First-principles data

Within r2SCAN+rVV10, Y,F-codoped polar orthorhombic ZrO<sub>2</sub> (Pca2₁) with Y on 12.5% of cation sites and F on 6.25% of anion sites (zero stress, single Zr<sub>28</sub>Y<sub>4</sub>O<sub>60</sub>F<sub>4</sub> SQS, single domain, axis 1 ∥ long axis, axis 3 ∥ P (fluorite reference)) is found to have an electronic (clamped-ion) part of the piezoelectric coefficient e33 of 0.57 C m⁻², an e33 − e33^(0), with e33^(0) the clamped-ion term of -1.94 C m⁻² and a clamped-ion elastic modulus C33 of 402 GPa.

ZrO<sub>2</sub> in the polar orthorhombic Pca2_1 structure with Y replacing 6.25% of the cations and O vacancies on 1.56% (compensating) and 1.56% (uncompensated) of the O sites (zero stress, single Zr<sub>30</sub>Y<sub>2</sub>O<sub>62</sub> SQS, single domain, axis 1 ∥ long axis, axis 3 ∥ P (fluorite reference)) was studied in r2SCAN+rVV10, where its electronic (clamped-ion) part of the piezoelectric coefficient e33 equals 0.60 C m⁻², its e33 − e33^(0), with e33^(0) the clamped-ion term equals -2.22 C m⁻² and its clamped-ion elastic modulus C33 equals 411 GPa.

wurtzite AlN with O on 12.5% of the anion sites and compensating vacancies on 4.17% of the cation sites (stress-free, Al46N42O6 cell, single domain) was studied in r2SCAN+rVV10, where its electronic (clamped-ion) part of the piezoelectric coefficient e33 equals -0.40 C m⁻², its e33 − e33^(0), with e33^(0) the clamped-ion term equals 1.84 C m⁻² and its clamped-ion elastic modulus C33 equals 449 GPa.

Within r2SCAN+rVV10, polar orthorhombic (Pca21) HfO2 with C on 3.12% of the cation sites (stress-free, one quasi-random Hf31CO64 cell, single domain, axis 1 the long one and 3 along the polarization as counted from fluorite) is found to have an electronic (clamped-ion) part of the piezoelectric coefficient e33 of 0.59 C m⁻², an e33 − e33^(0), with e33^(0) the clamped-ion term of -1.66 C m⁻² and a clamped-ion elastic modulus C33 of 463 GPa.

Within r2SCAN+rVV10, wurtzite AlN with Sc on 33.3% of the cation sites ((0001) film at +2% biaxial strain, one quasi-random Al32Sc16N48 cell, single domain) is found to have an electronic (clamped-ion) part of the piezoelectric coefficient e33 of -0.35 C m⁻², an e33 − e33^(0), with e33^(0) the clamped-ion term of 3.64 C m⁻² and a clamped-ion elastic modulus C33 of 338 GPa.

Within r2SCAN+rVV10, polar orthorhombic (Pca21) HfO2 with uncompensated vacancies on 3.12% of the O sites ((111) film at -2% biaxial strain, Hf32O62 cell, single domain, axis 1 the long one and 3 along the polarization as counted from fluorite) is found to have an electronic (clamped-ion) part of the piezoelectric coefficient e33 of 0.62 C m⁻², an e33 − e33^(0), with e33^(0) the clamped-ion term of -2.71 C m⁻² and a clamped-ion elastic modulus C33 of 460 GPa.

Within r2SCAN+rVV10, Ca and Ti co-doped wurtzite AlN (8.33% and 8.33% of cation sites, respectively) ((0001) film, ε<sub>xx</sub> = ε<sub>yy</sub> = +1%, single SQS cell (Al<sub>40</sub>Ca<sub>4</sub>Ti<sub>4</sub>N<sub>48</sub>), single ferroelectric domain) is found to have an electronic (clamped-ion) part of the piezoelectric coefficient e33 of -0.44 C m⁻², an e33 − e33^(0), with e33^(0) the clamped-ion term of 2.36 C m⁻² and a clamped-ion elastic modulus C33 of 405 GPa.

ZrO<sub>2</sub> (polar orthorhombic, Pca2_1) co-doped with Ga on 3.12% and Sc on 3.12% of cation sites, with charge-compensating vacancies on 1.56% of the O sublattice (zero stress, single Zr<sub>30</sub>GaScO<sub>63</sub> SQS, single domain, axis 1 ∥ long axis, axis 3 ∥ P (fluorite reference)) was studied in r2SCAN+rVV10, where its electronic (clamped-ion) part of the piezoelectric coefficient e33 equals 0.62 C m⁻², its e33 − e33^(0), with e33^(0) the clamped-ion term equals -2.00 C m⁻² and its clamped-ion elastic modulus C33 equals 425 GPa.

wurtzite Al<sub>0.75</sub>Sc<sub>0.25</sub>N alloyed with Ga at 8.33% of the cation sites ((0001) film, ε<sub>xx</sub> = ε<sub>yy</sub> = +3%, single SQS cell (Al<sub>32</sub>Sc<sub>12</sub>Ga<sub>4</sub>N<sub>48</sub>), single ferroelectric domain) was studied in r2SCAN+rVV10, where its electronic (clamped-ion) part of the piezoelectric coefficient e33 equals -0.34 C m⁻², its e33 − e33^(0), with e33^(0) the clamped-ion term equals 3.39 C m⁻² and its clamped-ion elastic modulus C33 equals 349 GPa.

Li and Ga co-doped wurtzite ZnO (4.17% and 4.17% of cation sites, respectively) (fully relaxed, single Zn<sub>44</sub>Li<sub>2</sub>Ga<sub>2</sub>O<sub>48</sub> SQS, single domain) was studied in r2SCAN+rVV10, where its electronic (clamped-ion) part of the piezoelectric coefficient e33 equals -0.66 C m⁻², its e33 − e33^(0), with e33^(0) the clamped-ion term equals 1.97 C m⁻² and its clamped-ion elastic modulus C33 equals 312 GPa.

Within r2SCAN+rVV10, wurtzite GaN with La on 16.7% of the cation sites ((0001) film at -2% biaxial strain, one quasi-random Ga40La8N48 cell, single domain) is found to have an electronic (clamped-ion) part of the piezoelectric coefficient e33 of -1.06 C m⁻², an e33 − e33^(0), with e33^(0) the clamped-ion term of 1.70 C m⁻² and a clamped-ion elastic modulus C33 of 393 GPa.

wurtzite AlN with Ca on 4.17% of the cation sites and O on 4.17% of the anion sites (fully relaxed, single Al<sub>46</sub>Ca<sub>2</sub>N<sub>46</sub>O<sub>2</sub> SQS, single domain) was studied in r2SCAN+rVV10, where its electronic (clamped-ion) part of the piezoelectric coefficient e33 equals -0.42 C m⁻², its e33 − e33^(0), with e33^(0) the clamped-ion term equals 2.02 C m⁻² and its clamped-ion elastic modulus C33 equals 447 GPa.

Hf<sub>0.5</sub>Zr<sub>0.5</sub>O<sub>2</sub>:Si (Pca2₁, Si on 6.25% of cation sites) (zero stress, single Hf<sub>15</sub>Zr<sub>15</sub>Si<sub>2</sub>O<sub>64</sub> SQS, single domain, axis 1 ∥ long axis, axis 3 ∥ P (fluorite reference)) was studied in r2SCAN+rVV10, where its electronic (clamped-ion) part of the piezoelectric coefficient e33 equals 0.52 C m⁻², its e33 − e33^(0), with e33^(0) the clamped-ion term equals -2.30 C m⁻² and its clamped-ion elastic modulus C33 equals 457 GPa.

wurtzite ZnO alloyed with Mg at 50% of the cation sites ((0001) film, ε<sub>xx</sub> = ε<sub>yy</sub> = -2%, single SQS cell (Zn<sub>24</sub>Mg<sub>24</sub>O<sub>48</sub>), single ferroelectric domain) was studied in r2SCAN+rVV10, where its electronic (clamped-ion) part of the piezoelectric coefficient e33 equals -0.45 C m⁻², its e33 − e33^(0), with e33^(0) the clamped-ion term equals 1.66 C m⁻² and its clamped-ion elastic modulus C33 equals 316 GPa.

Within r2SCAN+rVV10, wurtzite GaN alloyed with Y at 33.3% of the cation sites ((0001) film, ε<sub>xx</sub> = ε<sub>yy</sub> = +1%, single SQS cell (Ga<sub>32</sub>Y<sub>16</sub>N<sub>48</sub>), single ferroelectric domain) is found to have an electronic (clamped-ion) part of the piezoelectric coefficient e33 of -0.74 C m⁻², an e33 − e33^(0), with e33^(0) the clamped-ion term of 2.78 C m⁻² and a clamped-ion elastic modulus C33 of 327 GPa.

Within r2SCAN+rVV10, wurtzite Al<sub>0.67</sub>Sc<sub>0.33</sub>N alloyed with B at 16.7% of the cation sites (fully relaxed, single Al<sub>24</sub>Sc<sub>16</sub>B<sub>8</sub>N<sub>48</sub> SQS, single domain) is found to have an electronic (clamped-ion) part of the piezoelectric coefficient e33 of -0.44 C m⁻², an e33 − e33^(0), with e33^(0) the clamped-ion term of 2.94 C m⁻² and a clamped-ion elastic modulus C33 of 389 GPa.